According to r2SCAN meta-GGA, a Ta atom occupying a Hf lattice site in a sheet of WHfSTe3 (x_Ta = 25%) has a density of states within about 0.4 eV of the Fermi level of 0.420 states/eV per atom.
According to DFT (PBEsol), TaNb2Al9 (space group Immm, #71) has a density of states within about 0.4 eV of the Fermi level of 0.179 states/eV per atom.
According to DFT-LDA, Mg3Cu3As4 (space group P-43m, #215) has a density of states within about 0.4 eV of the Fermi level of 0.456 states/eV per atom.
At the DFT (PBE) level, a neutral Ge vacancy (site 2 of 4) in ordered Sn0.375Si0.125Ge0.5 (space group P3m1, #156) (calculated in a cell of 32 atoms) shows a density of states within about 0.4 eV of the Fermi level of 0.217 states/eV per atom.
At the DFT (PBEsol) level, TiCo3N (space group Pm-3m, #221) shows a density of states within about 0.4 eV of the Fermi level of 1.043 states/eV per atom, a spin polarisation near the Fermi level of -14.21 % and a largest spin moment on one atom of 0.827 μB.
At the r2SCAN+SOC level, VW2N3 (space group Amm2, #38) shows a density of states within about 0.4 eV of the Fermi level of 0.477 states/eV per atom.
According to r2SCAN meta-GGA, a neutral N interstitial in LuThAl6 (space group P-6m2) (24-atom cell) has a density of states within about 0.4 eV of the Fermi level of 0.365 states/eV per atom.
At the PBE+D3 level, LiAgSnSb2 (space group P-4m2, #115) shows a density of states within about 0.4 eV of the Fermi level of 0.202 states/eV per atom.
According to DFT (PBEsol), P substituting for C in ZrTi2C (space group P63/mmc) (12.5% P) has a density of states within about 0.4 eV of the Fermi level of 0.889 states/eV per atom.
According to r2SCAN meta-GGA, a Cu atom occupying a Ru lattice site in RuCoAl2 (space group Fm-3m, #225) (substitution level 1/8) has a density of states within about 0.4 eV of the Fermi level of 0.334 states/eV per atom.
At the DFT (PBEsol) level, an In atom occupying a Sn lattice site (site 1 of 4) in ordered Sn0.5Ge0.125Si0.375 (space group R3m, #160) (6.25% In-doped, under +1% (0001) epitaxial strain) shows a density of states within about 0.4 eV of the Fermi level of 0.208 states/eV per atom.
According to r2SCAN+D3(BJ), a Sn atom occupying a Nb lattice site in HfTaNbC3 (space group I4mm, #107) (substitution level 1/5) has a density of states within about 0.4 eV of the Fermi level of 0.271 states/eV per atom.
According to r2SCAN meta-GGA, Sn substituting for P in SrCuP (space group P63/mmc) (1 in 8) has a density of states within about 0.4 eV of the Fermi level of 0.144 states/eV per atom.
At the DFT (PBEsol) level, SrSi2 (space group Fddd, #70) (remark: doubtful) shows a density of states within about 0.4 eV of the Fermi level of 0.288 states/eV per atom.
At the DFT (PBEsol) level, a neutral C vacancy in Zr2CO (space group R-3m) (28-atom cell) shows a density of states within about 0.4 eV of the Fermi level of 0.401 states/eV per atom.
According to PBE+D4, substitutional Cd in In (space group Fm-3m, #225) (substitution level 1/27) has a density of states within about 0.4 eV of the Fermi level of 0.444 states/eV per atom.